crystal; system; method; remark; n-type Schottky barrier for P away from the electrode relative to P toward it [eV]
P4mm BaTiO₃(001) slab between two SrO-terminated SrRuO₃(001) electrodes held at the same potential; single-domain TiO₂-terminated slab at -2% biaxial misfit strain, 17 cation layers thick, cubic perovskite SrRuO₃ constrained to the slab's in-plane lattice, abrupt contacts; LDA on r²SCAN+rVV10 geometries; "the same calculation in r2SCAN+rVV10 missed its lab check; sensitive to spin; a band edge is near the Fermi level in r2SCAN+rVV10, so carriers may spill into the film; includes any change in the interface's bonding"; 1.10